DFT results

At the HSE06 level, Ca3SeTe2 (Immm) shows a lowest Γ-point phonon frequency excluding acoustic modes (imaginary reported as negative) of 76.39 cm^-1.